{"formula": "W (110), bare", "case": "full inhibitor layer of CF3C2H4SH (bound by CF3C2H4SH → C3H4SF3* + ½ H2), grafting density 6.1 molecules/nm², 1.48 nm² simulation cell", "xc": "r2SCAN+rVV10", "remark": "its electronic state is in doubt", "mean S-W bond length to the surface [Å]": 2.53, "mean net Bader charge of the largest adsorbed fragment per molecule [e]": -0.60, "dipole moment change per cell with respect to the uninhibited surface (positive end outward = positive) [e Å]": -0.35}